First-principles data

According to PBE0-D3(BJ)//ωB97X-D3(BJ), the appearance of Cl⁺ from gaseous RuCl3(OH) under electron impact (co-products: RuCl2(OH) + 2 e⁻) (remark: not checked against measurements; a ground state's spin is unsure) has a 0 K thermochemical limit for the reaction of 15.48 eV. According to RPBE, Au grain-boundary self-diffusion along the Σ9(221)[1-10] symmetric tilt boundary of fcc Au (remark: the same calculation in r2SCAN missed its lab check) has a Q ∥ [1-10] (incl. any defect formation) of 0.51 eV, a Q ∥ [11-4] (incl. any defect formation) of 0.66 eV and an activation energy in the easiest direction minus the bulk value of -0.26 eV. According to HSE06 on r2SCAN geometries, an O atom (bonded to 1 Ga and 2 Zn at 1.84 to 1.94 Å) in amorphous GaZnO_x (Ga/Zn = 1/2) (melt-quench model no. 2, without defects) (remark: such values missed their lab check; a learned potential made the glass) has an oxygen-17 quadrupolar coupling C_Q of 6.09 MHz. According to r2SCAN-D4//ωB97X-D3(BJ), the gas-phase dissociative ionization e⁻ + RuCp(SiH3)(CO) → Ru(SiH3)(CO)⁺ (rearranged) + Cp + 2 e⁻ (remark: not checked against measurements) has a 0 K thermochemical limit for the reaction of 11.26 eV. At the r2SCAN level, Ru_Y in cubic yttrium(III) oxide (8a site, CN = 6 (O), d_avg = 2.28 Å) shows a nearest-neighbour Ru–O distance, charge state +3 of 1.95 Å, a magnitude of the Ru displacement from its lattice site for defect charge +3 of 0.00 Å, a nearest-neighbour Ru–O distance, charge state -1 of 2.25 Å, a magnitude of the Ru displacement from its lattice site for defect charge -1 of 0.00 Å, a nearest-neighbour Ru–O distance, charge state -3 of 2.16 Å and a magnitude of the Ru displacement from its lattice site for defect charge -3 of 1.14 Å. According to HSE06 on r2SCAN geometries, an O atom (bonded to 1 In, 1 Ga and 1 Zn; 3.84 Å from the defect) at interstitial H (charge +1; as a hydroxyl; nearest metals In at 2.5 Å, In at 2.7 Å, In at 2.7 Å, Zn at 2.7 Å and Ga at 2.7 Å) in a-InGaZnO4 cooled at a rate of 3 × 10¹² K/s (remark: such values missed their lab check; a learned potential made the glass) has an oxygen-17 quadrupolar coupling C_Q of 5.53 MHz. According to r2SCAN+rVV10, substitutional defect Mn_W in an unsupported 2H-WSe2 sheet one monolayer thick has a q at EF = E_VBM + Eg/2 of 0.00 e. According to PBE0-D3(BJ) on r2SCAN+rVV10 geometries, one Kr atom in organosilicate glass (SiCOH) with CH2 as a quarter of its bridges (modelled as Si32C16O48H32) (remark: not checked against measurements; the glass is a bond-switching model) has an activation energy for permeation, from the gas phase to the top of the easiest path through the glass (median of 5 cells) of 0.93 eV and a median diffusion barrier over 5 cells (highest point on the lowest-barrier path through the glass, relative to the lowest-energy site) of 1.18 eV. According to r2SCAN+rVV10 on r2SCAN geometries, an extra In atom in amorphous Si3N4 (mean over cells' lowest sites) (remark: not checked against measurements; a learned potential made the glass; the guest binds to a flaw of the glass in some cells) has a (3+/2+) triple donor level above the valence band of 0.42 eV and a (2+/+) double donor level above the valence band of 0.43 eV. According to PBE0-D3(BJ) on r2SCAN+rVV10 geometries, one HF molecule in organosilica glass (SiCOH) with Si:CH3 = 3:1 (model composition Si30C10O55H30) (single-cell bottleneck, center-to-nearest-atom distance 2.55 Å in the pristine glass, closest approach 2.01 Å between H and O) (remark: not checked against measurements; the glass is a bond-switching model; a lower path may be missing) has an activation energy for permeation, from the gas phase to the top of the easiest path through the glass of -0.12 eV and a diffusion barrier (highest point on the lowest-barrier path through the glass, relative to the lowest-energy site) of 0.39 eV. At the ωB97M-V//ωB97X-D3(BJ) level, the gas-phase dissociative ionization e⁻ + WOCl4(NCMe) → WOCl4⁺ + MeCN + 2 e⁻ (NCMe: acetonitrile) (remark: not checked against measurements) shows a 0 K thermochemical limit for the reaction of 11.09 eV. According to r2SCAN+SOC, AlAuLu (P-62m) (r²SCAN geometry) has a specific Sharvin conductance, (0001) plane of 0.525 ×10¹⁵ S/m², a specific Sharvin conductance, (10-10) plane of 0.310 ×10¹⁵ S/m², a specific Sharvin conductance, (11-20) plane of 0.312 ×10¹⁵ S/m² and a specific Sharvin conductance, (10-11) plane of 0.499 ×10¹⁵ S/m². According to r2SCAN, O on As's site next to a vacancy of Ga in zinc-blende GaAs (F-43m) (in its lowest form at each charge) has a ΔV_rel (q = -1, EF = EV) of -30.7 Å^3, a trace of the relaxation volume tensor for q = -1, EF at the CBM of -48.4 Å^3, a lowest (most negative or least positive) strain derivative of the formation energy among defect orientations, (001) biaxial tension, charge state -1, Fermi level at the valence band maximum of 129 meV/%, an upper bound over defect orientations of the formation energy change per unit tensile biaxial strain in the (001) plane, charge -1, Fermi level at VBM of 174 meV/%, a rate of change of the formation energy with uniaxial-stress tensile strain along [110], q = -1, Fermi energy at the valence band edge, lowest value over orientations of 34 meV/% and a max ∂E_form/∂ε for [110] uniaxial stress, tension positive, maximum taken over orientations, charge state q = -1, εF = VBM of 137 meV/%. According to harmonic transition-state theory on optB88-vdW//rev-vdW-DF2, the reaction Ta(CO)* → Ta* + CO* on N-terminated ε-TaN(10-11) (remark: the same calculation in rev-vdW-DF2 missed its lab check on barriers; a lower minimum than the products' lies just after the saddle) has a log10 of the reverse rate coefficient in s⁻¹ per surface site at 300 °C, for unit coverages of the reacting species of 13.1. According to r2SCAN, a free-standing 1.85 nm thick (010) film of TiSi2 (titanium disilicide) (Fddd) (shortest axis a, longest axis c, 27 atomic layers thick, silicon-terminated on both faces with each cut 0.72 Å above the next titanium layer, current flow in the [100] direction at 300 K, from projections onto atom-centered spheres) has a ballistic conductance projected onto layer 25 from the top (Si), normalised to the total of 1.1 %, a ballistic conductance projected onto layer 26 from the top (Ti), normalised to the total of 12.1 % and a ballistic conductance projected onto layer 27 from the top (Si), normalised to the total of 1.6 %. At the r2SCAN+rVV10 level, the reaction Hf-N-H* + AlMe3 → Hf-N-AlMe2* + CH4 (next cycle's ligand exchange; following N-H* + HfCl4 → N-HfCl3* + HCl and then N-HfCl3* + NH3 → N-HfCl2(NH2)* + HCl and then N-HfCl2(NH2)* + NH3 → N-HfCl(NH2)2* + HCl and then N-HfCl(NH2)2* + NH3 → N-Hf(NH2)3* + HCl; the grafted Hf is bonded to one N and two NH2 of the surface) on β-Si3N4 (0001) surface with NH2 and NH densities of 6.0 and 6.0 nm⁻², respectively (lateral cell area of 1.50 nm²) shows a R(H-C) in the transition-state geometry, new bond of 1.56 Å, a R(Al-N) in the transition-state geometry, new bond of 2.01 Å, a d(N–H) at the TS (bond cleaved) of 1.20 Å, a d(Al–C) at the TS (bond cleaved) of 2.50 Å and a lower bound on the imaginary vibrational wavenumber of the transition state of 988 cm-1. According to a collision-limit estimate on CCSD(T)//PBE0-D3(BJ), the gas-phase reaction Ga(dmamp) → Ga + dmamp (dmamp: 1-dimethylamino-2-methyl-2-propoxo) (remark: not checked against measurements; the program warned about an electronic state) has a log10 of an upper bound on the high-pressure rate constant in s⁻¹ at 200 °C of -31.7, a log10 of an upper bound on the high-pressure rate constant in s⁻¹ at 300 °C of -23.1 and a log10 of an upper bound on the high-pressure rate constant in s⁻¹ at 400 °C of -17.1. At the RPBE at r2SCAN's lattice level, Co_i-C_Si in Si (elemental silicon) (charge 0, C2v symmetry, local vibrational mode: the 2nd highest of 3 found about its light atoms) (remark: further local modes may be missing) shows a harmonic vibrational frequency (64-site supercell, single k-point) of 604 cm-1. At the DD-PBE0 on r2SCAN geometries level, interstitially incorporated Co in amorphous GeSe2 (charge q = +2, EF − E_VBM = Eg/2, mean of the per-cell minimum-energy sites) (remark: not checked against measurements; a learned potential made the glass; the guest binds to a flaw of the glass in some cells) shows a solution energy relative to a free Co atom of -3.32 eV. According to B3LYP-D4/C-PCM, aqueous-phase scission of the germanium–tin bond in GeF3-SnH3 (a molecular model for GeSn) by the HF2⁻ ion (3 added explicit waters, c(etchant) = 1 mol/L, along the associative path) (remark: this method missed its lab check; B3LYP-D4 and ωB97M-V disagree, so the saddle may be misplaced) has a Gibbs free energy increase at 25 °C between the two points that define the ωB97M-V barrier of 155.4 kJ/mol. According to ωB97M-V//ωB97X-D3(BJ), the gas-phase dissociative ionization e⁻ + ReO2(NMe2) → ReO2⁺ + NMe2 + 2 e⁻ (remark: not checked against measurements; a ground state's spin is unsure) has a 0 K thermochemical limit for the reaction of 13.79 eV. At the r2SCAN level, Ag substituting for Ru at the Σ5 (310)[001] symmetric tilt grain boundary in CsCl-type RuAl (substituting for Ru 3.2 Å from the boundary plane, one solute atom per 0.84 nm²) (remark: not checked against measurements) shows a segregation energy from substitutional solution in the RuAl bulk (negative when the solute is bound) of 0.25 eV. According to r2SCAN on r2SCAN+rVV10 geometries, reacted CF2 (split into CF (on Ru) and F (on Ru)) on O-precovered Ru(0001) (0.25 ML, hcp sites, 2×2) (θ = 0.99 nm⁻²) (remark: other products may be lower) has a work function of the adsorbate-covered surface of 5.62 eV. At the optB88-vdW//rev-vdW-DF2 level, the reaction Ir(CH2CHCHCH2)Cp(g) + 30/13 H2O(g) → Ir(s) + 10/13 CpH(g) + CH2CHCHCH2(g) + 15/13 CO2(g) + 5/2 H2(g) (remark: this method missed its lab check, putting depositions too far uphill) shows a ZPE-uncorrected reaction energy (electronic energies only) of 0.06 eV, a reaction free energy at 200 °C with each gas at 1 bar of -1.78 eV, a reaction free energy at 300 °C with each gas at 1 bar of -2.07 eV and a reaction free energy at 400 °C with each gas at 1 bar of -2.36 eV. At the ωB97M-V//ωB97X-D3(BJ) level, the gas-phase dissociative electron attachment e⁻ + FeCp2 → FeCp + Cp⁻ (remark: not checked against measurements; a ground state's spin is unsure) shows a 0 K thermochemical limit for the reaction of 2.47 eV. According to PBEsol ΔSCF on r2SCAN+rVV10 geometries, a C atom (in C2H5Zn; bonded to 3 H and C) of reacted ZnEt2 (split into C2H5Zn (on Cu) and C2H5 (on Cu)) on bare Cu(111) slab (θ = 0.67 nm⁻²) (remark: not checked against measurements; other products may be lower) has a shift in carbon 1s binding energy from that of C bonded to 3 H and C in diethylzinc (DEZ) vapor, once the pre-adsorption surface work function is added of -1.17 eV. According to harmonic transition-state theory on RPBE//rev-vdW-DF2, the reaction NH* + O* → OH* + N* on Si-terminated NiSi2(111) (remark: a lower minimum lies just before the saddle) has a log10 of the forward rate constant in s⁻¹ at 200 °C, per site at unit coverages of 13.0, a log10 of the forward rate constant in s⁻¹ at 300 °C, per site at unit coverages of 13.1 and a log10 of the forward rate constant in s⁻¹ at 400 °C, per site at unit coverages of 13.1. According to r2SCAN+rVV10//rev-vdW-DF2, the ligand-elimination step MoH* + H* → Mo* + H2* on Mo(321) (remark: the same calculation in rev-vdW-DF2 missed its lab check; probably too high; no saddle, and the path may rise further) has a top of the proposed energy profile, referenced to the individually adsorbed reactants of 1.23 eV. At the rev-vdW-DF2//r2SCAN+rVV10 level, an inhibitor layer of butanoic acid (bound by nPrCOOH + OH* → C4H7O2* + H2O) on a-SiO2 with a surface OH coverage of 4.1 per nm² (slab cell with a surface area of 1.45 nm²) (remark: r2SCAN+rVV10 missed its lab check on layers' densities and losses; one patch of a glass that a learned potential made; the slab has a lower form) shows an incremental reaction energy per molecule from 0 to 0.7 molecules per nm² of -0.31 eV, an incremental reaction energy per molecule from 0.7 to 1.4 molecules per nm² of 0.03 eV, an incremental reaction energy per molecule from 1.4 to 2.1 molecules per nm² of 0.19 eV, an incremental reaction energy per molecule from 2.1 to 2.8 molecules per nm² of -0.04 eV, an incremental reaction energy per molecule from 2.8 to 3.4 molecules per nm² of 0.19 eV and an incremental reaction energy per molecule from 3.4 to 4.1 molecules per nm² of 0.52 eV. According to r2SCAN+rVV10, an unsupported 7-cation-layer ZrO2 (110) slab cleaved from the tetragonal P42/nmc phase (indexing cell: 3.6 × 3.6 × 5.2 Å, adsorbates: none) (remark: not checked against measurements; it may have no barrier to the lower form; only metastable) has an in-plane surface stress τ in the direction of the 5.08 Å cell vector (positive in tension) of 4.13 N/m, a transverse surface stress (90° to the 5.08 Å cell axis, tensile > 0) of 7.39 N/m and a surface shear stress magnitude along the 5.08 Å cell vector of 6.00 N/m. According to HSE06 (partly with r2SCAN force constants) + T-matrix and Boltzmann transport, Ir_Ga in GaN (gallium mononitride) (+2 charge state, 1 × 10²⁰ defects per cm³, excluding scattering by free carriers, isotropic average) (remark: the same calculation in r2SCAN missed its lab check on dopants that give free carriers; the defect's scattering is probably a little low; from a small supercell, whose images affect the defect strongly) has a phonon thermal conductivity at 200 K of 122 W/m-K, a phonon thermal conductivity at 400 K of 70.3 W/m-K and a phonon thermal conductivity at 600 K of 52.2 W/m-K. According to rev-vdW-DF2, PH3/TiN(111) (Ti-terminated, clean) (intact molecule, surface coverage 1.08 nm^-2) (remark: at best metastable, as a reacted form is lower in r2SCAN+rVV10) has a shortest adsorbate–surface H–Ti distance of 1.80 Å.